Calculated properties

When the Ti₃Rh₂Pt₂(0 0 1) surface in C2/m (film 12.6 angstroms in thickness) is calculated with BLYP, the electronic density of states near the Fermi level (within about 0.2 eV) is 0.883 states/eV per atom.
We ran GGA-PBEsol on FeIr₃Zn₂ in Cmmm and found that its electronic density of states near the Fermi level (within about 0.4 eV) is 0.647 states/eV per atom, its spin polarization near the Fermi level is 27.03 %, its isotropic shear modulus μ (Hill approximation) is 95.80 GPa, its VRH-averaged elastic modulus E is 254.6 GPa, its maximum site-projected spin moment is 2.999 μ_B and its Poisson's ratio from the Hill-averaged bulk and shear moduli is 0.329.
We ran r²SCAN on Zr₅ZnSb₃ in P6₃/mcm and found that its electronic density of states near the Fermi level (within about 0.4 eV) is 0.478 states/eV per atom.
We ran HSE06+D3 on W₃SeS₄Te in Cm and found that its average distance from S to its 3 nearest neighbors is 2.392 angstrom and its average distance from Se to its 3 nearest neighbors is 2.522 angstrom.
When CaPd₂Sn in Pna2₁ is calculated with MACE-MPA-0 (machine-learned potential), the volume is 21.6 Å³/atom.
We ran TM on Pt_Ni in orthorhombic NiSe₂ (1 out of 8) and found that its electronic density of states near the Fermi level (within about 0.4 eV) is 0.665 states/eV per atom.
When MgSbSe₂Br in C2/m is calculated with LAK (remark: doubtful: it includes the strain energy of another functional's geometry), the formation enthalpy is -0.94 eV/atom.
When HfZrS₂Se₂ in P2/m is calculated with r²SCAN+D3(BJ), the lattice parameter along the a axis is 6.423 angstrom, the b lattice parameter is 3.712 angstrom and the unit cell dimension c is 12.12 angstrom.
We ran HSE on a (001) thin film of PdIn (roughly 10 angstroms thick) and found that its calculated E_gap is 0.00 eV.
We ran HSE on neutral Hᵢ in Sc₃N₂ in P-3m1 (in the scandium-rich limit, using a cell of 35 atoms) (remark: doubtful: it includes the strain energy of another functional's geometry) and found that its defect formation enthalpy ΔHf is -0.47 eV.
We ran MACE-MPA-0+D3(BJ) (machine-learned potential) on a neutral K-on-Rb antisite (site 1 of 3) in Rb3KAg2P2 in Pm (32-atom cell, from the pure elements) and found that its defect formation enthalpy ΔHf is -0.09 eV.
We ran HSE on the (001) surface of AuSn in Pnma (11.1 Å film) and found that its calculated E_gap is 0.00 eV. Measurements on bulk AuSn (B8_1, P63/mmc) find a band gap of 0 eV (a metal, no gap).
When neutral V_Hf (next to 3 C) in Hf₈Al₂C₃N₃ in P-3m1 (48-atom simulation cell, with respect to the elemental phases) is calculated with MACE-MPA-0 (machine-learned potential), the defect formation enthalpy ΔHf is 4.65 eV.
When Ta4Mo5 in I4/mmm is calculated with r²SCAN, the electronic density of states near the Fermi level (within about 0.4 eV) is 0.659 states/eV per atom.
We ran GGA-PBEsol on the CaRuP(1 0 0) surface in P4/nmm (film 12.1 angstroms in thickness) and found that its surface formation energy is 1.39 J m-2.
We ran HSE06+D3(BJ) on Te_Se (site 2 of 7) in Hf₂Zr₂SSe₇ in P3m1 (1 out of 28) and found that its calculated maximum bandgap in the neighbourhood of the Fermi energy is 0.985 eV and its calculated E_gap (HOMO-LUMO) is 0.985 eV.
When a (0001) thin film of AuCu₂Sn₄ (≈9-Å-thick layer, indices in the ordered crystal's lattice basis) is calculated with HSEsol, the electronic density of states near the Fermi level (within about 0.2 eV) is 0.379 states/eV per atom.
We ran r²SCAN+rVV10 on Ru_Y in B1 YN (25% Ru doping) and found that its total magnetic moment per cell is 1 μ_B and its maximum site-projected spin moment is 0.652 μ_B.
When LaZrPd₂Sb₂ in P-3m1 is calculated with HSE, the calculated E_gap is 0.00 eV.
We ran r²SCAN on the BaLaTe₂(10-10) surface in R-3m (film 6.7 angstroms in thickness) and found that its electronic density of states near the Fermi level (within about 0.2 eV) is 0.761 states/eV per atom.
We ran r²SCAN on the Sc₄CN(0 1 0) surface in C2/m (film 9.7 angstroms in thickness) and found that its surface formation energy is 1.95 J m-2.
When Rb₂RuCl₅Br in I4mm is calculated with GGA-PBEsol, the electronic density of states near the Fermi level (within about 0.2 eV) is 0.644 states/eV per atom, the spin polarization near the Fermi level is -99.93 %, the isotropic shear modulus μ (Hill approximation) is 7.04 GPa, the VRH-averaged elastic modulus E is 18.09 GPa, the C11 is 24.67 GPa and the C12 is 7.02 GPa.
We ran rev-vdW-DF2 on the Sr₂Cu(1 0 1) surface in I4/mcm (film 7.7 angstroms in thickness) and found that its vacuum work function is 2.54 eV.
When the KVSe₂(11-20) surface in P6₃/mmc (film 8.7 angstroms in thickness) is calculated with WC (remark: doubtful: it includes the strain energy of another functional's geometry), the surface formation energy is 0.59 J m-2.
When RbAu₂AsS₄ in I222 is calculated with GGA-PBEsol (remark: without LO-TO splitting), the highest optical phonon frequency at Γ is 372 cm^-1.
We ran GGA-PBEsol on neutral V_Cd in CdHg₂S₃ in I-4m2 (supercell size: 30 atoms) (remark: doubtful) and found that its total magnetic moment per cell is 0.442 μ_B and its maximum site-projected spin moment is 0.031 μ_B.
We ran GGA-PBEsol on Mn substituting for Pd in PdSe2 in Pbca (1 in 8) and found that its lattice parameter along the a axis is 6.091 angstrom, its b lattice parameter is 6.091 angstrom, its unit cell dimension c is 6.091 angstrom, its average of the 6 shortest interatomic distances from the doping site is 2.370 angstrom and its ΔV_atom/V_atom is -2.359 %.
We ran mTASK on Mg₃SeTe₂ in Cc (remark: doubtful) and found that its effective mass of electrons is 0.38 m0.
When orthorhombic GdVO₃ is calculated with HSE (remark: not the ground state; doubtful), the calculated E_gap is 2.00 eV.
When the GaAlAsSb(0 1 0) surface in Cm (film 8.0 angstroms in thickness) is calculated with HSE, the vacuum work function is 4.70 eV.
When a sheet of HfW2O8 in P-3m1 (3 layers) is calculated with HSE06+D3, the mean distance to the closest neighbouring atom is 1.789 angstrom, the separation of the outermost nuclei along the surface normal is 19.52 angstrom and the average spacing between adjacent layers is 6.283 angstrom.
We ran r²SCAN on neutral V_S (next to 4 Ca and 2 Sr) in ordered Sr₀.₈Ca₀.₂S in I4/mmm (30-atom simulation cell, with respect to the elemental phases) and found that its defect formation enthalpy ΔHf is 5.33 eV.